{"formula": "hexagonal C2 Si1 Ti1", "sg": "No. 186", "xc": "DFT (PBE)", "formation energy [eV per atom]": -0.15}
{"formula": "Cd3Sb2", "sg": "Pn-3m", "xc": "SevenNet-l3i5 (machine-learned potential)", "formation energy [eV per atom]": 0.03, "observed": "Cd3Sb2 (phase not stated): formation enthalpy = -4 kcal/mol"}
{"formula": "monoclinic Hf3 Si5 Ti2 Zr2", "sg": "No. 5", "xc": "RPBE", "remark": "doubtful: it includes the strain energy of another functional's geometry", "formation energy [eV per atom]": -0.38}
{"formula": "tetragonal Ag3 Ba1 Ga4", "sg": "No. 123", "xc": "PET-OMat-S (machine-learned potential)", "formation energy [eV per atom]": -0.19}
{"formula": "hexagonal Cu2 Se1 Te1", "sg": "No. 187", "xc": "PET-OMat-S (machine-learned potential)", "formation energy [eV per atom]": -0.01}
{"formula": "rhombohedral Bi1 O3 Ru1", "sg": "No. 160", "xc": "DFT (PBEsol)", "formation energy [eV per atom]": -0.93}
{"formula": "Y2Ga3Al3N8", "sg": "Pm", "xc": "DFT (PBE)", "remark": "doubtful: it includes the strain energy of another functional's geometry", "formation energy [eV per atom]": -0.95}
{"formula": "tetragonal Ge1 Hf1 O4", "sg": "No. 115", "xc": "DFT (PBEsol)", "remark": "doubtful: it includes the strain energy of another functional's geometry", "formation energy [eV per atom]": -2.45}
{"formula": "hexagonal Cr1 Fe1 O5 Zn2", "sg": "No. 194", "xc": "PBE+U", "formation energy [eV per atom]": -1.86}
{"formula": "orthorhombic Ge1 O8 W3", "sg": "No. 47", "xc": "DFT (LDA)", "remark": "doubtful: it includes the strain energy of another functional's geometry", "formation energy [eV per atom]": -2.15}
{"formula": "tetragonal Si5 Ta3", "sg": "No. 123", "xc": "DFT (PBE)", "remark": "doubtful: it includes the strain energy of another functional's geometry", "formation energy [eV per atom]": 0.10}
{"formula": "orthorhombic Ir2 Nb1 O8 Ru1", "sg": "No. 65", "xc": "DFT (PBEsol)", "formation energy [eV per atom]": -1.41}
{"formula": "orthorhombic C2 Mo1 Ti1", "sg": "No. 25", "xc": "DFT (PBE)", "remark": "doubtful: it includes the strain energy of another functional's geometry", "formation energy [eV per atom]": -0.13}
{"formula": "YGa2InN4", "sg": "I-4m2", "xc": "r2SCAN+SOC", "remark": "doubtful: it includes the strain energy of another functional's geometry", "formation energy [eV per atom]": -0.47}
{"formula": "orthorhombic Au1 Ba2 Sb1 Se4", "sg": "No. 47", "xc": "LAK", "remark": "doubtful: it includes the strain energy of another functional's geometry", "formation energy [eV per atom]": -1.04}
{"formula": "rhombohedral Au3 Pd3 Sn2", "sg": "No. 166", "xc": "DFT (PBEsol)", "formation energy [eV per atom]": -0.27}